{"formula": "NaLiB2N2H10", "sg": "P-1", "xc": "r²SCAN", "electron density of states mass [m_e]": 2.3, "effective density of conduction states at 300 K [per cm³]": 8.5e+19, "distance to the next conduction band [eV]": 1.07, "hole mass [m_e]": 3.9, "hole density of states mass [m_e]": 8.8, "effective density of valence states at 300 K [per cm³]": 6.6e+20}
{"formula": "Tl2HgPuSe4", "sg": "P2/m", "xc": "r2SCAN+rVV10", "electron density of states mass [m_e]": 13, "effective density of conduction states at 300 K [per cm³]": 1.1e+21, "distance to the next conduction band of its spin [eV]": 0.00, "hole mass [m_e]": 0.54, "hole density of states mass [m_e]": 1.4, "effective density of valence states at 300 K [per cm³]": 4.1e+19}
{"formula": "RbRh(SeO4)2", "sg": "R-3", "xc": "r²SCAN", "electron density of states mass [m_e]": 12, "effective density of conduction states at 300 K [per cm³]": 1.1e+21, "distance to the next conduction band [eV]": 0.06, "hole mass [m_e]": 25, "hole density of states mass [m_e]": 30, "effective density of valence states at 300 K [per cm³]": 4.1e+21}
{"formula": "C12H8Br2N4Ni", "sg": "Fdd2", "xc": "r2SCAN+rVV10", "electron density of states mass [m_e]": 6.8, "effective density of conduction states at 300 K [per cm³]": 4.5e+20, "distance to the next conduction band of its spin [eV]": 0.00, "distance to the conduction bottom of the other spin [eV]": 0.07, "hole mass [m_e]": 1.2, "hole density of states mass [m_e]": 2.6}
{"formula": "Cs2BeH4", "sg": "Pnma", "xc": "r²SCAN", "electron density of states mass [m_e]": 3.1, "effective density of conduction states at 300 K [per cm³]": 1.4e+20, "distance to the next conduction band [eV]": 0.00, "hole mass [m_e]": 3.5, "hole density of states mass [m_e]": 3.8, "effective density of valence states at 300 K [per cm³]": 1.8e+20}
{"formula": "C2H6O6Zn", "sg": "P21/c", "xc": "r2SCAN+rVV10", "electron density of states mass [m_e]": 6.4, "effective density of conduction states at 300 K [per cm³]": 4e+20, "distance to the next conduction band [eV]": 0.00, "hole mass [m_e]": 2.3, "hole density of states mass [m_e]": 3.2, "effective density of valence states at 300 K [per cm³]": 1.4e+20}
{"formula": "Na3Ni3IO8", "sg": "R-3m", "xc": "r2SCAN+U", "electron density of states mass [m_e]": 0.41, "effective density of conduction states at 300 K [per cm³]": 6.5e+18, "distance to the next conduction band of its spin [eV]": 2.07, "distance to the conduction bottom of the other spin [eV]": 0.10, "hole mass [m_e]": 5.8, "hole density of states mass [m_e]": 13}
{"formula": "K3PmTb2Se6", "sg": "C2/m", "xc": "r2SCAN+rVV10", "electron density of states mass [m_e]": 1.3, "effective density of conduction states at 300 K [per cm³]": 3.9e+19, "distance to the next conduction band [eV]": 0.37, "hole mass [m_e]": 0.70, "hole density of states mass [m_e]": 1.3, "effective density of valence states at 300 K [per cm³]": 3.9e+19}
{"formula": "La2TeS2", "sg": "P-3m1", "xc": "r2SCAN+rVV10", "electron density of states mass [m_e]": 1.0, "effective density of conduction states at 300 K [per cm³]": 2.7e+19, "distance to the next conduction band [eV]": 0.85, "hole mass [m_e]": 0.73, "hole density of states mass [m_e]": 0.67, "effective density of valence states at 300 K [per cm³]": 1.4e+19}
{"formula": "RbAuSe2", "sg": "P4/mbm", "xc": "r2SCAN+rVV10", "electron density of states mass [m_e]": 3.1, "effective density of conduction states at 300 K [per cm³]": 1.4e+20, "distance to the next conduction band [eV]": 0.00, "hole mass [m_e]": 2.7, "hole density of states mass [m_e]": 3.5, "effective density of valence states at 300 K [per cm³]": 1.6e+20}
{"formula": "K2Pt(CN)4Br2", "sg": "P2_1/c", "xc": "r²SCAN", "electron density of states mass [m_e]": 2.4, "effective density of conduction states at 300 K [per cm³]": 9.1e+19, "distance to the next conduction band [eV]": 0.10, "hole mass [m_e]": 2.9, "hole density of states mass [m_e]": 5.2, "effective density of valence states at 300 K [per cm³]": 3e+20}
{"formula": "C4H8N12O6", "sg": "P21/c", "xc": "r2SCAN+rVV10", "electron density of states mass [m_e]": 4.2, "effective density of conduction states at 300 K [per cm³]": 2.1e+20, "distance to the next conduction band [eV]": 0.00, "hole mass [m_e]": 2.8, "hole density of states mass [m_e]": 2.8, "effective density of valence states at 300 K [per cm³]": 1.2e+20}
{"formula": "Al2CS", "sg": "P-4m2", "xc": "r²SCAN", "electron density of states mass [m_e]": 0.28, "effective density of conduction states at 300 K [per cm³]": 3.7e+18, "distance to the next conduction band [eV]": 2.36, "hole mass [m_e]": 0.71, "hole density of states mass [m_e]": 0.72, "effective density of valence states at 300 K [per cm³]": 1.5e+19}
{"formula": "Tl2AgIn3F12", "sg": "R-3m", "xc": "r²SCAN", "electron density of states mass [m_e]": 6.4, "effective density of conduction states at 300 K [per cm³]": 4e+20, "distance to the next conduction band [eV]": 1.14, "hole mass [m_e]": 27, "hole density of states mass [m_e]": 19, "effective density of valence states at 300 K [per cm³]": 2e+21}
{"formula": "NaGaSeS", "sg": "I2_12_12_1", "xc": "r2SCAN+rVV10", "electron density of states mass [m_e]": 0.27, "effective density of conduction states at 300 K [per cm³]": 3.4e+18, "distance to the next conduction band [eV]": 1.15, "hole mass [m_e]": 0.71, "hole density of states mass [m_e]": 0.74, "effective density of valence states at 300 K [per cm³]": 1.6e+19}
{"formula": "BaAu2Se2", "sg": "I41/amd", "xc": "r2SCAN+rVV10", "electron density of states mass [m_e]": 0.72, "effective density of conduction states at 300 K [per cm³]": 1.5e+19, "distance to the next conduction band [eV]": 0.00, "hole mass [m_e]": 0.70, "hole density of states mass [m_e]": 1.2, "effective density of valence states at 300 K [per cm³]": 3.5e+19}
{"formula": "cobalt sulfarsenide (CoAsS)", "sg": "P2_13", "xc": "r²SCAN", "electron density of states mass [m_e]": 7.0, "effective density of conduction states at 300 K [per cm³]": 4.6e+20, "distance to the next conduction band [eV]": 0.00, "hole mass [m_e]": 0.57, "hole density of states mass [m_e]": 2.9, "effective density of valence states at 300 K [per cm³]": 1.3e+20}
{"formula": "Li2CeYSe4", "sg": "P2/m", "xc": "r²SCAN", "electron density of states mass [m_e]": 0.53, "effective density of conduction states at 300 K [per cm³]": 9.6e+18, "distance to the next conduction band of its spin [eV]": 0.05, "distance to the conduction bottom of the other spin [eV]": 0.09, "hole density of states mass [m_e]": 15, "effective density of valence states at 300 K [per cm³]": 1.4e+21}
{"formula": "Na4Y3TiS8", "sg": "R-3m", "xc": "r²SCAN", "electron density of states mass [m_e]": 3.8, "effective density of conduction states at 300 K [per cm³]": 1.8e+20, "distance to the next conduction band of its spin [eV]": 0.00, "hole mass [m_e]": 6.3, "hole density of states mass [m_e]": 8.6, "effective density of valence states at 300 K [per cm³]": 6.4e+20}
{"formula": "SrB4S7", "sg": "Pmn2_1", "xc": "r²SCAN", "electron density of states mass [m_e]": 1.3, "effective density of conduction states at 300 K [per cm³]": 3.9e+19, "distance to the next conduction band [eV]": 0.13, "hole mass [m_e]": 2.2, "hole density of states mass [m_e]": 5.4, "effective density of valence states at 300 K [per cm³]": 3.2e+20}
{"formula": "Nd2O3", "sg": "Ia-3", "xc": "r²SCAN", "electron density of states mass [m_e]": 0.55, "effective density of conduction states at 300 K [per cm³]": 1e+19, "distance to the next conduction band [eV]": 0.44, "hole mass [m_e]": 6.6, "hole density of states mass [m_e]": 15, "effective density of valence states at 300 K [per cm³]": 1.5e+21}
{"formula": "Tl3LaPu2S6", "sg": "C2/m", "xc": "r2SCAN+rVV10", "electron density of states mass [m_e]": 15, "effective density of conduction states at 300 K [per cm³]": 1.4e+21, "distance to the next conduction band of its spin [eV]": 0.00, "hole density of states mass [m_e]": 20, "effective density of valence states at 300 K [per cm³]": 2.3e+21, "distance to the next valence band of its spin [eV]": 0.00}
{"formula": "NaAlGe2O6", "sg": "C2/c", "xc": "r²SCAN", "electron density of states mass [m_e]": 0.43, "effective density of conduction states at 300 K [per cm³]": 7e+18, "distance to the next conduction band [eV]": 1.81, "hole mass [m_e]": 4.7, "hole density of states mass [m_e]": 8.7, "effective density of valence states at 300 K [per cm³]": 6.4e+20}
{"formula": "lanthanum pentaphosphate (LaP5O14)", "sg": "P1", "xc": "r²SCAN", "electron density of states mass [m_e]": 45, "effective density of conduction states at 300 K [per cm³]": 7.6e+21, "distance to the next conduction band [eV]": 0.00, "hole mass [m_e]": 33, "hole density of states mass [m_e]": 15, "effective density of valence states at 300 K [per cm³]": 1.5e+21}